Simulation summary

According to DFT (r2SCAN), HfAgKSeS₂ (P2₁/m, monoclinic) has a mean K Bader volume of 21.3 Å³, a mean Ag Bader volume of 19.0 Å³, a mean Hf Bader volume of 12.6 Å³, a mean Se Bader volume of 33.4 Å³ and a mean S Bader volume of 29.1 Å³.
At the DFT (r2SCAN) level, MnP-type PdSi (Pnma, orthorhombic) shows a mean Pd Bader volume of 16.8 Å³ and a mean Si Bader volume of 12.7 Å³.
At the DFT (r2SCAN) level, GaBi₂TlO₆ (R3, rhombohedral) shows a mean Tl Bader volume of 15.7 Å³, a mean Bi Bader volume of 18.7 Å³, a mean Ga Bader volume of 7.6 Å³ and a mean O Bader volume of 13.0 Å³.
At the DFT (r2SCAN) level, RhNb₄Ta₃ (P4/mmm, tetragonal) shows a mean Ta Bader volume of 18.3 Å³, a mean Nb Bader volume of 16.3 Å³ and a mean Rh Bader volume of 19.5 Å³.
According to r2SCAN+rVV10, AlAgSe₂ (P4̄m2, tetragonal) has a mean Ag Bader volume of 23.1 Å³, a mean Al Bader volume of 6.4 Å³ and a mean Se Bader volume of 33.7 Å³.
According to DFT (r2SCAN), Rh₂Sc₃Ge₄ (C2/m, monoclinic) has a mean Sc Bader volume of 11.5 Å³, a mean Rh Bader volume of 19.9 Å³ and a mean Ge Bader volume of 20.8 Å³.
At the DFT (r2SCAN) level, SnInMg₂Ba (P4/nmm, tetragonal) shows a mean Ba Bader volume of 30.3 Å³, a mean Mg Bader volume of 9.1 Å³, a mean In Bader volume of 42.5 Å³ and a mean Sn Bader volume of 55.4 Å³.
At the DFT (r2SCAN) level, PtNi₃Si₄ (Pm, monoclinic) shows a mean Ni Bader volume of 12.0 Å³, a mean Pt Bader volume of 19.9 Å³ and a mean Si Bader volume of 11.5 Å³.
At the DFT (r2SCAN) level, In₇Cu₂Ca₃ (R3̄m, rhombohedral) shows a mean Ca Bader volume of 16.5 Å³, a mean Cu Bader volume of 18.3 Å³ and a mean In Bader volume of 28.9 Å³.
At the r2SCAN+rVV10 level, RhCl₄F₆ (P2₁/c, monoclinic) shows a mean Rh Bader volume of 9.5 Å³, a mean Cl Bader volume of 22.8 Å³ and a mean F Bader volume of 13.9 Å³.
At the r2SCAN+U+rVV10 level, MnPbTlCl₅ (C2/c, monoclinic) shows a mean Tl Bader volume of 33.3 Å³, a mean Pb Bader volume of 24.4 Å³, a mean Mn Bader volume of 14.3 Å³ and a mean Cl Bader volume of 34.5 Å³.
According to r2SCAN+rVV10, GaScSr₂Te₅ (Cmc2₁, orthorhombic) has a mean Sr Bader volume of 20.5 Å³, a mean Sc Bader volume of 12.1 Å³, a mean Ga Bader volume of 17.3 Å³ and a mean Te Bader volume of 43.2 Å³.
According to DFT (r2SCAN), Fe5Al2 (R-3m) has a mean Fe Bader volume of 13.9 Å³ and a mean Al Bader volume of 7.9 Å³.
At the DFT (r2SCAN) level, Be₂Na₆O₅ (P4₂/mnm, tetragonal) shows a mean Na Bader volume of 8.9 Å³, a mean Be Bader volume of 1.7 Å³ and a mean O Bader volume of 20.9 Å³.
According to r2SCAN+U, V₃KFr₂F₁₂ (R3̄, rhombohedral) has a mean Fr Bader volume of 41.5 Å³, a mean K Bader volume of 19.1 Å³, a mean V Bader volume of 7.8 Å³ and a mean F Bader volume of 15.5 Å³.
According to r2SCAN+rVV10, PbLi₆I₈ (Fm3̄m, cubic) has a mean Li Bader volume of 4.4 Å³, a mean Pb Bader volume of 25.0 Å³ and a mean I Bader volume of 49.4 Å³.